Calculated properties

With GGA-PBEsol, we obtain for tetragonal SrNi2Ga2(100) in P4/nmm (film thickness 6.3 Å) a surface energy per unit area of 1.1 J/m2.
With GGA-PBEsol, we obtain for orthorhombic CoNiGeSi in Pmm2 a formation energy per atom of -0.4 eV/atom.
With r²SCAN, we obtain for tetragonal TaSi2C3(100) in I-4m2 (film thickness 7.9 Å) an average distance from each atom to its closest neighbor of 1.892 Å, a film thickness (nucleus to nucleus) of 6.576 Å and a minimum nearest-neighbour distance of 1.792 Å.
With r2SCAN+rVV10, we obtain for monoclinic Hf2TiS5Se in Cm an average volume per atom of 22 Å3/atom.
Calculations on tetragonal Ti2CuH2 in I4/mmm with r²SCAN yield an a of 3.134 Å and a lattice constant c of 10.16 Å.
With HSE06, we obtain for TaTi7Si7Ge in Pm a density of electronic states g(E) within roughly 0.4 eV on either side of the Fermi level of 0.405 states/eV per atom.
With GGA-PBEsol, we obtain for a Cd-for-In substitution (CdIn) in hexagonal RaIn2P2 in P63/mmc (on 1 of 12 sublattice sites) (remark: doubtful: the moment doesn't fit the electron count, so bands are partly filled on this k-mesh) a total magnetic moment per cell of 0.556 μB and a largest single-site spin moment (m_max) of 0.033 μB.
Calculations on Ag2Cu2In in R-3m with LDA yield a density of electronic states g(E) within roughly 0.2 eV on either side of the Fermi level of 0.280 states/eV per atom.